DFT results

Compound & System & Theory & Remark & Result \\
\hline
single Ca atom on free-standing monolayer 1H-MoSe₂ with one Se of the top layer substituted by O & in its most strongly bound position & r²SCAN+rVV10 & - & height above the sheet's mid-plane 3.05 Å; Bader charge of Ca 1.38 e; Hirshfeld moment of Ca 0.30 μB; net spin moment 2 μB; shortest Ca-O distance 2.11 Å; shortest Ca-Se distance 2.91 Å \\
one Hf atom on a substrate-free 1T-TiS₂ single layer with an isolated S vacancy in the upper atomic plane of S & transition state for permeation through the layer & r²SCAN+rVV10 & - & height above the sheet's mid-plane 0.57 Å; Bader charge of Hf 1.86 e; Hirshfeld moment of Hf 0.01 μB; net spin moment 4 μB; shortest Hf-S distance 2.42 Å; shortest Hf-Ti distance 2.67 Å \\
free-standing 1H-MoS₂ monolayer with one top-face S monovacancy and a single Br atom on the sheet & site reached on approach from above & r²SCAN+rVV10 & - & height above the sheet's mid-plane 1.96 Å; Bader charge of Br -0.41 e; magnetic moment in the PAW sphere of Br 0.07 μB; shortest distance from the guest Br to the sheet's Mo 2.63 Å; largest displacement of an atom of the sheet 0.22 Å; net spin moment 1 μB \\
single Zr atom on S-deficient freestanding monolayer GaS, one S atom removed from the top surface & in its most strongly bound position & r²SCAN+rVV10 & a lower state that displaces an atom of the sheet isn't counted & height above the sheet's mid-plane 0.15 Å; Bader charge of Zr 1.29 e; Hirshfeld moment of Zr 0.00 μB; net spin moment 0.0 μB; shortest Zr-Ga distance 2.59 Å; shortest Zr-S distance 2.73 Å \\
one Sr atom on a substrate-free 1T-TiS₂ single layer with an isolated S vacancy in the upper atomic plane of S & adsorption site on approach from below & r²SCAN+rVV10 & this method missed its lab check & height above the sheet's mid-plane -3.19 Å \\
one Re atom on a substrate-free 1T-ZrS₂ single layer with an isolated S vacancy in the upper atomic plane of S & adsorption site on approach from below & r²SCAN+rVV10 & this method missed its lab check & height above the sheet's mid-plane -1.71 Å \\
one Cd atom on free-standing monolayer 1H-WS2 with a vacancy of one W and three of its S neighbours (cut from the upper face) & where it lands from below & r²SCAN+rVV10 & this method missed its lab check & height above the sheet's mid-plane -2.08 Å \\
single Cd atom on free-standing monolayer 1H-WSe₂ with one Se of the top layer substituted by O & transition state for permeation through the layer & r²SCAN+rVV10 & - & height above the sheet's mid-plane -1.61 Å; Bader charge of Cd 0.61 e; Hirshfeld moment of Cd 0.09 μB; net spin moment 0.0 μB; shortest Cd-Se distance 2.36 Å; shortest Cd-W distance 2.69 Å \\
one Y atom on a substrate-free 1T-TiS₂ single layer with an isolated S vacancy in the upper atomic plane of S & transition state for permeation through the layer & r²SCAN+rVV10 & - & height above the sheet's mid-plane -1.83 Å; Bader charge of Y 2.01 e; Hirshfeld moment of Y 0.04 μB; net spin moment 4.98 μB; shortest Y-S distance 2.49 Å; shortest Y-Ti distance 3.58 Å \\
one Re atom on a substrate-free 1T-HfSe₂ single layer with an isolated Se vacancy in the upper atomic plane of Se & transition state for permeation through the layer & r²SCAN+rVV10 & - & height above the sheet's mid-plane -0.05 Å; Bader charge of Re -0.51 e; Hirshfeld moment of Re 0.40 μB; net spin moment 1 μB; shortest Re-Hf distance 2.43 Å; shortest Re-Se distance 2.54 Å \\
one Ca atom on a substrate-free 1T-HfSe₂ single layer with an isolated Se vacancy in the upper atomic plane of Se & adsorption site on approach from below & r²SCAN+rVV10 & this method missed its lab check & height above the sheet's mid-plane -3.05 Å \\
one Nb atom on free-standing monolayer 1H-WSe2 with O in place of one Se of the upper face & at its deepest site & r²SCAN+rVV10 & at its deepest site the atom has taken the place of one W, which it pushed off; a lower state that displaces an atom of the sheet isn't counted & height above the sheet's mid-plane 0.48 Å; Bader charge of Nb 1.48 e; Hirshfeld moment of Nb 0.12 μB; net spin moment 1 μB; shortest Nb-O distance 2.01 Å; shortest Nb-Se distance 2.52 Å \\
single Ga atom on freestanding monolayer 1H-MoSe₂ with one Mo and three adjacent Se atoms removed from the upper face & at its adsorption site for approach from above & r²SCAN+rVV10 & this method missed its lab check & height above the sheet's mid-plane 2.50 Å \\